Be4B in I4/m by DFT (r2SCAN) => volumetric mass density 2.08 g/cm^3, E_hull (compound itself excluded from the hull) 351 meV/atom, cohesive energy (E_coh) 3.96 eV atom⁻¹, DOS at E_F 0.23 per eV per atom [experiment: Be4B (tetragonal, P4/nmm): density 1.94 g/cm³ (theoretical density)]
strontium bismuth oxide (SrBiO3) in P2_1/c, No. 14 by AMSET (on r²SCAN's bands) => μ_n (photodiode) 69.2 cm2/V·s, hole drift mobility in the photodiode 18.3 cm2/V·s